First-principles data

Sr$_3$Hf$_2$O$_7$ in Ccce, sulfur-on-oxygen substitution (S$_{\mathrm{O}}$) (site 2 of 3), 1 out of 14; MACE-MPA-0 (machine-learned potential); substitutional energy 2.61 eV
ScMoB$_2$ in Amm2, (010) facet, 8.1 Å thick film; DFT-r2SCAN; workfunction 3.55 eV
FeCo$_2$PdB$_4$ in P-1; HISS; electronic DOS in a window of about ±0.4 eV centered on the Fermi energy 0.140 states/eV per atom
Zn6AgTi7O21 in P1, close pair; DFT-r2SCAN; minimum Ag–Ag separation 3.526 angstrom
Y$_3$Pd$_2$ in R-3, neutral hydrogen in an interstitial position (H$_{\mathrm{i}}$), 30-atom host supercell, Y-rich regime; SevenNet-0 (machine-learned potential); energy of formation -0.88 eV
ordered Zn$_{0.25}$Cd$_{0.75}$Se$_2$ in R-3; DFT-PBEsol (remark: doubtful); ε$_∞$ (isotropic average) 12.92; polarization-averaged long-wavelength refractive index 3.595
Rb$_2$NiCl$_5$ in I4mm, (100) facet, 10.5 Å thick film; r²SCAN+rVV10; EA 6.06 eV
Pt$_4$Ag in R-3m, (10-11) facet, 9.5 Å thick film; DFT-r2SCAN; average nearest-neighbor distance 2.700 angstrom; distance between the top and bottom atomic planes of the slab 8.630 angstrom; shortest interatomic distance 2.657 angstrom
SrCd$_6$Zn$_4$ in P-6m2; vdW-DF-C09; volume per atom 19.5 Å³/atom
RhSn$_2$ in Fm-3m, (110) facet, 11.2 Å thick film; DFT-PBEsol; surface formation energy 1.01 J/m^2
SrLa5Ag6, (010) film, about 8 Å thick ({110} on the underlying cubic axes), with Cu for the outermost Ag; DFT-PBEsol; average nearest-neighbor distance 3.060 angstrom; height difference Δz between the highest and lowest atoms 5.346 angstrom; substituent–host nearest-neighbor distance in the film 2.901 angstrom
ordered Ga$_{0.75}$Al$_{0.25}$As in P3m1, neutral antisite aluminum on the gallium sublattice (Al$_{\mathrm{Ga}}$) (site 3 of 6), 48-atom supercell, referenced to the pure elements; DFT-PBEsol; energy of formation -0.26 eV
Sn3Ge2S5Se5 in Cm, sheet, 2 layers; HSE06+D3(BJ); calculated E$_g$ 0.94 eV
RhPdZnAl in P4mm, (110) facet, 4.3 Å thick film; HSE12s (remark: doubtful); workfunction 4.64 eV
Ni7Cu2 in P-62m, (10-10) surface, 17.6 Å film; DFT-r2SCAN; surface formation energy 1.90 J/m^2
Cd$_2$OSe in Pnma, (100) facet, 9.0 Å thick film; PBEsol+D3; VBM depth below vacuum 4.91 eV